Simulation summary

Formula; Space group; Functional; Bulk elastic modulus [GPa]; experiment
Mg₂ZnSb₂; P3m1, trigonal; r2SCAN; 49; -
Cu₂HgO₂; P4₁2₁2, tetragonal; r²SCAN+U; 61; -
Cu₂ZnNiO₄; P2/c, monoclinic; r²SCAN+U; 171; -
AlTi₂O₄N; Cmcm, orthorhombic; r2SCAN; 205; -
Sc3Al8Ge; Pmmm; r2SCAN; 91; -
LaAlN₂; I-42d, tetragonal; r²SCAN+rVV10; 144; -
Ba₃LaAlGeO₈; P2₁, monoclinic; r2SCAN; 80; -
ZnSb₂; Pna2₁, orthorhombic; r2SCAN; 44; -
delafossite CuInO2; R-3m; r2SCAN; 141; -
ScCr(BO₃)₂; R-3, rhombohedral; r²SCAN+U; 194; -
LiRu₂Si; Fm-3m, cubic; r2SCAN; 217; -
Ca₄Ti₂Ta₃N₉; P-3m1, trigonal; r2SCAN; 216; -
OsGe₂; C2/m, monoclinic; r2SCAN; 181; -
Na3IrB; P4/nmm; r2SCAN; 21; -
ZnSiCO; R3m; r2SCAN; 186; -
RaSr2PbTe4; Pmmm; r2SCAN; 34; -
MgAlSiP₃; C222₁, orthorhombic; r2SCAN; 83; -
AlZr₂S₄; Fd-3m, cubic; r2SCAN; 106; -
orthorhombic LiTiO(PO₄); -; r2SCAN; 111; -
Ta₃V₂Ir₅Ge₅; I-4m2, tetragonal; r2SCAN; 210; -
Hf₆O; R-3, rhombohedral; r2SCAN; 135; -
B₂BiAs; P-4m2, tetragonal; r²SCAN+rVV10; 108; -
Fe₃Te; Pmmn, orthorhombic; r2SCAN; 40; -
LiPtAsO₅; C2/c, monoclinic; r2SCAN; 89; -
ZnSi₂Te; R3m, rhombohedral; r²SCAN+rVV10; 70; -
BaGaSi₅; Pnma, orthorhombic; PBEsol; 76; -
ScAl₂C₂; P-3m1, trigonal; r²SCAN+D4; 171; -
Zn₈Bi₃Sb₁₃; P1, triclinic; r²SCAN+rVV10; 45; -
ZnGa₂O₄; R-3, rhombohedral; r2SCAN; 134; ZnGa2O4 (spinel, Fd-3m): bulk modulus 233 GPa
SiO₂; Fddd, orthorhombic; r2SCAN; 108; SiO2 (amorphous): bulk modulus 37.8 GPa (298 K)
V₅Ge₃; I4/mcm, tetragonal; r2SCAN; 143; -
ordered Ga₀.₅Al₀.₅N; R3m, rhombohedral; r2SCAN; 204; -